Calculated properties

compound & symmetry & case & functional & result \\
\hline
cubic MnFe7 & Fm-3m & - & SevenNet-l3i5 (machine-learned potential) & bulk modulus 113 GPa \\
Mn4Pt3Ni & P4/mmm & - & MACE-MPA-0 (machine-learned potential) & volume 14.4 Å³/atom \\
hexagonal NaAgSe & P6_3/mmc & - & HLE16 & mean electron effective mass 0.17 m_e \\
rhombohedral LaFAt2 & R3m & - & PET-MAD-S 1.6+D3(BJ) (machine-learned potential) & volume 32.4 Å³/atom \\
LuCuSSe & P3m1 & - & DFT-PBEsol & volume 20.4 Å³/atom \\
hexagonal TaRu2 & P6_3/mmc & - & DFT-r2SCAN & volume 15.0 Å³/atom \\
orthorhombic La2PdPt & Amm2 & - & DFT-r2SCAN & electron-phonon coupling constant λ 0.461; electrons' mean free path at 300 K 5.809 nm \\
rhombohedral Ca4As2BrI & R-3m & on the lattice of Sr4As2BrI & DFT-HSE06 & calculated band gap 2.32 eV \\
tetragonal PdNi2Ga & P4/mmm & - & WC & net magnetic moment 0.17 μB/atom \\
tetragonal barium disulfide & I4/mcm & on the lattice of SrS2 & DFT-HSE06 & calculated smallest direct gap 2.659 eV \\
tetragonal titanium orthosilicate & I-4 & - & DFT-HSE06 & calculated smallest direct gap 6.185 eV \\
orthorhombic BaAl2S2Se2 & Cccm & - & HSE12s & calculated band gap 4.31 eV \\
TiPtCu4 & F-43m & - & WC & volume 12.7 Å³/atom \\
Sr4SeSBr4 & C2/m & - & r2SCAN+D3(BJ) & calculated band gap 3.95 eV \\
Rb2ZnCl4 & I4/mmm & on the lattice of Rb2CdCl4 & DFT-r2SCAN & mean distance to the nearest neighbour 2.731 Å; mean distance from the Zn site to its 6 nearest neighbours 2.528 Å \\
GaO & Imm2 & -0.5% uniaxial strain along [010] & DFT-PBEsol & static dielectric constant 8.3 \\